DFT results

Crystal  Space group  System  Theory  Result
La5NS4  C2/m  -  r²SCAN  density of states within about 0.4 eV of the Fermi energy 0.449 states/eV per atom
CoCaNaH6(110) slab  F-43m  9.8 Å thin film  r²SCAN+rVV10  computed band gap E_g 2.27 eV
SrKBrI2  Cmcm  neutral K on the Sr site, supercell of 30 atoms  GGA-PBEsol  total spin moment per cell 1 μ_B; max. atomic spin moment m_s 0.168 μ_B
Lu4Sr3O9  R3  neutral Lu-site vacancy (site 4 of 4), supercell of 32 atoms  r²SCAN+D3(BJ)-ATM  total spin moment per cell 3 μ_B; max. atomic spin moment m_s 0.455 μ_B